First-principles data

optB88-vdW gives Rb₂YScS₄ in P3̄m1 an atomic volume of 25.8 Å³ per atom. GGA-PBEsol predicts that ZnSn₂ in Fm3̄m has an atomic volume of 24.4 Å³ per atom. GGA-PBEsol predicts that AlGa₃P₂Sb₂ in C2 (-2% isotropic strain within the (100) plane) has an atomic volume of 23.5 Å³ per atom. GGA-PBEsol predicts that Cd₃Zn₃S₂Te₄ in Cm has an atomic volume of 27.7 Å³ per atom. PET-MAD-S 1.6 (machine-learned potential) gives SrCaF4 in R-3m an atomic volume of 14.9 Å³ per atom. GGA-PBEsol predicts that CaNiAuSi2 in I-4m2 has an atomic volume of 16.7 Å³ per atom. LDA gives YFe₂Ga₂C in P4/mmm (-1.5% isotropic strain within the (001) plane) an atomic volume of 12.7 Å³ per atom. r²SCAN predicts that Hf₂V₃Mn in R3̄m has an atomic volume of 15.5 Å³ per atom.